orthorhombic ZnSnO₃(010) surface (Pnc2), 3.9 Å thick film
functional: HSE
calculated band gap: 2.34 eV
experiment: ZnSnO3 (phase not stated): band gap 3.5 eV (1e+20 carriers per cm³)

Hf2TiSe3Te3 (P3m1)
functional: rMS-RPBEl
remark: doubtful
density of states within about 0.4 eV of the Fermi level: 0.259 states/eV per atom

tetragonal Mg₂CdZnSe₄(100) surface (I4̄2m), 5.9 Å thick film
functional: r²SCAN
electron affinity: 5.04 eV

hexagonal WTiMo₂Te₈ (P6̄m2), neutral tungsten on the molybdenum site (W_Mo), relative to the pure elements, supercell of 48 atoms
functional: rev-vdW-DF2
remark: doubtful: it includes the strain energy of another functional's geometry
formation energy: 0.43 eV

orthorhombic InBiO₄(010) surface (Cmmm), 10.6 Å thick film
functional: r²SCAN
calculated band gap: 0.49 eV

tetragonal La₂Ni₃CuAs₄ (P4̄m2), substitutional lithium impurity at the copper site (Li_Cu), 1 in every 4 substituted
functional: r²SCAN
lattice constant a: 4.277 Å
lattice constant c: 9.484 Å
mean distance from the doped site to its 4 nearest neighbours: 2.506 Å
change in volume per atom: 0.269 %

cubic Cu₃Ge(311) surface (Pm3̄m), 11.0 Å thick film
functional: HSE
density of states within about 0.2 eV of the Fermi level: 0.279 states/eV per atom

triclinic Sn₂SiGe₃ (P1), substitutional bismuth impurity at the germanium site (Bi_Ge) (site 3 of 6), 1 in every 12 substituted
functional: TM
calculated gap between filled and empty levels: 0.000 eV

tetragonal GeNb₂SiSb₂ (P4̄m2), neutral niobium on the antimony site (Nb_Sb), cell size N_atoms = 24
functional: TM
density of states within about 0.4 eV of the Fermi level: 0.333 states/eV per atom

orthorhombic Hf₂NbAl(010) surface (Cmcm), 14.8 Å thick film
functional: WC
density of states within about 0.2 eV of the Fermi level: 1.069 states/eV per atom

tetragonal NbRh₄Al₅(110) surface (P4/mmm), 4.2 Å thick film
functional: GGA-PBEsol
remark: doubtful: the k-mesh, or the interpolation on it, may be too coarse
density of states within about 0.2 eV of the Fermi level: 0.528 states/eV per atom

tetragonal MgC₂ (P4₂/mnm), substitutional tin impurity at the magnesium site (Sn_Mg), 1 in every 8 substituted
functional: SevenNet-l3i5 (machine-learned potential)
substitution energy: 1.65 eV

trigonal V₂W₄CN₅ (P3m1), substitutional sulfur impurity at the nitrogen site (S_N) (site 5 of 5), S doping level: 20%
functional: r2SCAN+SOC
density of states within about 0.4 eV of the Fermi level: 0.343 states/eV per atom

hexagonal LaPd₄B (P6/mmm)
functional: HSE
density of states within about 0.4 eV of the Fermi level: 0.296 states/eV per atom

monoclinic IrPdSi₂(010) surface (P2₁/m), 3.5 Å thick film
functional: GGA-PBEsol
mean distance to the nearest neighbour: 2.294 Å
distance between the film's outermost nuclei: 1.891 Å
shortest distance between two atoms: 2.259 Å

rutile-like CoC₄N₆, substitutional aluminum impurity at the cobalt site (Al_Co), 1 in every 4 substituted
functional: r²SCAN
remark: doubtful: it includes the strain energy of another functional's geometry
substitution energy: -2.64 eV

orthorhombic MgSc₂In (Cmcm), neutral scandium on the indium site (Sc_In), cell size N_atoms = 32
functional: r²SCAN
mean outward shift of the defect site's first shell of neighbours: -0.004 Å
largest shift of a host atom: 0.103 Å

YNi5B2 (Immm), Zr substituting for Y, 1 in 4
functional: MACE-MPA-0 (machine-learned potential)
substitution energy: 0.15 eV

monoclinic La₄Ir₂Rh(001) surface (C2/m), 12.6 Å thick film
functional: v2-sregTM
density of states within about 0.2 eV of the Fermi level: 0.632 states/eV per atom

Nb₂AlC MAX phase (P6₃/mmc)
functional: HSE12s
density of states within about 0.4 eV of the Fermi level: 0.309 states/eV per atom

orthorhombic AuAg₄In₇ (Amm2)
functional: GGA-PBEsol
density of states within about 0.4 eV of the Fermi level: 0.373 states/eV per atom

orthorhombic CrCoB(110) surface (Fmmm), 5.3 Å thick film
functional: r²SCAN
remark: doubtful: differences from other cells or methods may come from unequal k-meshes, smearings or other settings
largest spin moment on one atom: 2.896 μB

monoclinic Ga₅AlN₆ (Pm), neutral nitrogen monovacancy (V_N) (site 6 of 6), relative to the pure elements, supercell of 24 atoms
functional: HSE
remark: doubtful: it includes the strain energy of another functional's geometry
formation energy: 3.93 eV

Ag2HgSeI2 (Cmc21)
functional: GGA-PBEsol
bulk modulus: 27 GPa

tetragonal CaIr₄Zn₈ (I4/mmm), neutral zinc monovacancy (V_Zn) (next to 4 Ir and 6 Zn), relative to the pure elements, supercell of 26 atoms
functional: r2SCAN+SOC
remark: doubtful: it includes the strain energy of another functional's geometry
formation energy: 1.85 eV

TiRu2Ni3Al4 (P4mm), (110) surface, 8.4 Å film
functional: BLYP
work function: 4.23 eV

orthorhombic TiMo(010) surface (Pmmn), 11.0 Å thick film
functional: PET-OMAD-S (machine-learned potential)
surface energy: 2.71 J/m²

cubic BeTe (F4̄3m), substitutional iridium impurity at the beryllium site (Ir_Be), 1 in every 27 substituted
functional: TASK
calculated widest gap near the Fermi level: 1.298 eV
calculated gap between filled and empty levels: 0.646 eV
experiment: undoped BeTe (F-43m): band gap 2.8 eV (indirect)

double perovskite NaLa₂IrO₆, neutral lithium interstitial (Liᵢ), cell size N_atoms = 40
functional: r²SCAN
largest shift of a host atom: 0.392 Å

Al4PAs2Sb (Amm2), neutral P-on-Al antisite (next to 2 As and 2 P), 32-atom cell
functional: r²SCAN
mean outward shift of the defect site's first shell of neighbours: 0.080 Å
largest shift of a host atom: 0.096 Å

rhombohedral BaMoF₆(112̄0) surface (R3̄m), 11.2 Å thick film
functional: HISS
calculated band gap: 2.90 eV

trigonal Ta₂WMoCo₈ (P3m1), substitutional scandium impurity at the tantalum site (Sc_Ta) (next to 12 Co, 3 Ta and 1 W), 1 in every 6 substituted
functional: GGA-PBEsol
substitution energy: 0.20 eV